Simulation summary

Ti2CoPd(110) (space group No. 123), d_slab = 4.0 Å
functional: r²SCAN+rVV10
remark: doubtful
workfunction: 4.12 eV

ScHf2Rh4Zn(10-10) (space group No. 166), d_slab = 6.4 Å
functional: r²SCAN
workfunction: 3.73 eV